Simulation summary

crystal & symmetry & case & method & E$_{surf}$ [J m-2] \\
\hline
CaAlSiN3 & P21 & (100) surface, 9.8 Å film & PET-OMAD-S (machine-learned potential) & 1.54 \\